When a Cr dopant on a Zn site in wurtzite OZn (space group P6_3mc) (charge +2, spin 1, about C3v symmetry, nucleus: O with 1 Cr at 1.79 Å and 3 Zn at 2.11 Å, 1.79 Å from the atom with the most spin) is calculated with HSE06, the ¹⁷O HFC principal value A_ii (lowest in magnitude) is -3.43 MHz, the oxygen-17 hyperfine interaction tensor eigenvalue with the middle absolute value is -3.43 MHz, the ¹⁷O principal hyperfine coupling constant (largest in magnitude) is 10.0 MHz and the core correction A_1c to the ¹⁷O Fermi-contact hyperfine coupling is 0.93 MHz.
We ran RPBE on r2SCAN+rVV10 geometries on an Ir atom adsorbed on free-standing graphene containing a divacancy with 4 N-for-C substitutions around its edge (remark: the same calculation in r2SCAN+rVV10 missed its lab check) and found that its adsorption energy at the most stable site, relative to the isolated atom (positive = bound) is 7.15 eV and its relative energy of the deepest site (zero: adatom on pristine sheet) is -6.50 eV.
We ran rev-vdW-DF2 on the band of the skeletal bend at CH bonded to two C (mixed with the skeletal bend at CH bonded to two C and Cu; skeletal bend at C bonded to two C and N; the 5th highest in wavenumber of 5 such; one mode per cell) at the reacting site after the step aniline → NHPh* + H* (aniline dissociates at a bond to H) on clean Cu(111) (0.9 nm² surface cell) (remark: such values missed their lab check in r2SCAN+rVV10; the product may have lower forms) and found that its harmonic frequency ω is 394 cm⁻¹.
When the elementary step Ru(PF3)5* → Ru(PF3)4* + PF3* on Ru(0001) at an O precoverage of 7.5 nm⁻² (supercell area of 1.59 nm²) is calculated with RPBE//rev-vdW-DF2 (remark: this method puts whole depositions too far uphill; an adsorbed state may be short-lived), the reaction energy with each species adsorbed separately is 0.69 eV.
When subsurface interstitial P under the Al/Ir-terminated IrAl(110) surface (2.0 P atoms/nm², most stable site 2.15 to 4.3 Å deep) is calculated with rev-vdW-DF2 (remark: a whole plane shifted sideways, so it may depend on the slab's size; metastable, as a structure with a displaced host atom lies lower), the height of the phosphorus atom over the uppermost atoms of the pristine surface is -2.54 Å, the nearest-neighbor P–Ir distance is 2.19 Å, the nearest-neighbor P–Al distance is 2.23 Å and the AIM atomic charge q_P is -0.70 e.
We ran transition-state theory on optB88-vdW//r2SCAN+rVV10 on the reaction O-H* + HfCp(NMe2)3 → O-Hf(C5H5)(NMe2)2* + HNMe2 (HfCp(NMe2)3 = (cyclopentadienyl)tris(dimethylamido)hafnium) at a full inhibitor layer of ethanol (bound by EtOH + OH* → C2H5O* + H2O; 5.9 per nm²) on a-HfO2 with a surface OH coverage of 6.7 per nm² (lateral cell area 1.19 nm², under 10 Pa of gas) (remark: not checked against measurements; a surface atom is drawn up, over an unknown barrier; an unconfirmed saddle; one patch of a glass that a learned potential made; with estimated vibrations) and found that its log10(net TOF / s⁻¹) at 150 °C, without competing reactions is -24.2, its log10(net TOF / s⁻¹) at 250 °C, without competing reactions is -20.9 and its log10(net TOF / s⁻¹) at 350 °C, without competing reactions is -18.7.
We ran rev-vdW-DF2//r2SCAN+rVV10 on rearranged OH-terminated amorphous InGaZnO4 with 1.7 OH/nm² replaced by F (1.16 nm² supercell) (remark: one patch of a glass that a learned potential made) and found that its surface-modification-induced change in vacuum level relative to the electrostatic potential at the slab center is 0.52 eV.
We ran r2SCAN+rVV10 on the band of the antisymmetric Si-O stretch of O bonded to two Si (mixed with the antisymmetric N-C stretch of CH3 bonded to N; rock of CH3 bonded to N; one mode per cell) at the reacting site after the step O-H* + SiMe2(NMe2)2 → O-SiMe(NMe2)2* + CH4 on OH-terminated amorphous SiO2 (4.1 OH nm⁻²) (1.5 nm² surface cell) (remark: one small patch, and a learned potential made the glass; the product may have lower forms) and found that its bond length averaged over the stretching bonds is 1.614 Å, its Cartesian force constant of the bonded pair projected onto the bond axis is 26.2 eV/Å² and its relative contribution of the named vibration to the band is 28 %.
We ran r2SCAN+rVV10 on Cl in an interstitial position in cubic TeZn and found that its chlorine Bader net charge at a total defect charge of +1 is -0.57 e and its chlorine Bader net charge at a total defect charge of -1 is -0.75 e.
We ran r2SCAN + T-matrix and Boltzmann transport on a C dopant on a Si site in beta-N4Si3 (space group P6_3/m) (defect charge -2, C in a relaxed off-site position, scattering by free carriers excluded, 1e20 defects per cm³, mean over crystal directions) (remark: this method missed its lab check on dopants that give free carriers; the defect's scattering is probably a little low; this method makes the pure crystal's conductivity far too high; a defect's relative effect may be much too large) and found that its phonon thermal conductivity degradation (T = 300 K) is 44 %.
When a Ge monovacancy in alpha-quartz GeO2 (charge -1, spin 1/2, about C1 symmetry, nucleus: Ge with 4 O at 1.74 to 1.77 Å, 1.77 Å from the atom with the most spin) is calculated with DD-PBE0 on HSE06 geometries (remark: this charge is never the stable one; the isotropic part lacks core polarization), the isotropic ⁷³Ge hyperfine constant is 26.8 MHz and the anisotropic ⁷³Ge hyperfine coupling constant b (A∥ = a + 2b) is -0.60 MHz.
We ran RPBE on rescaled r2SCAN geometries on interstitial O diffusion in Pd2Si (space group P-62m) (remark: not checked against measurements; reaching this path from the most stable site may cost more) and found that its activation energy for migration along [001] neglecting zero-point energy is 0.95 eV and its activation energy for migration parallel to [001] including r2SCAN zero-point energy is 0.95 eV.